Simulation summary

crystal, symmetry, theory, result
AgAu₅Zn₆, Cmmm, r²SCAN, Ag 4d partial density of states at the Fermi level per eV per Ag atom 0.032; Au 5d partial density of states at the Fermi level per eV per Au atom 0.052; Zn 3d partial density of states at the Fermi level per eV per Zn atom 0.005
MnNi₅Al₄, P4/mmm, r²SCAN, Mn 3d partial density of states at the Fermi level per eV per Mn atom 0.24; Ni 3d partial density of states at the Fermi level per eV per Ni atom 0.53; Al 3p partial density of states at the Fermi level per eV per Al atom 0.24
Fe₃Ni₂Ir₄, C2/m, r²SCAN, Fe 3d partial density of states at the Fermi level per eV per Fe atom 0.61; Ni 3d partial density of states at the Fermi level per eV per Ni atom 0.88; Ir 5d partial density of states at the Fermi level per eV per Ir atom 0.79
La5IrSe4, I4/mmm, r2SCAN+rVV10, La 5d partial density of states at the Fermi level per eV per La atom 0.84; La 4f partial density of states at the Fermi level per eV per La atom 0.12; Ir 5d partial density of states at the Fermi level per eV per Ir atom 0.20; Se 4p partial density of states at the Fermi level per eV per Se atom 0.053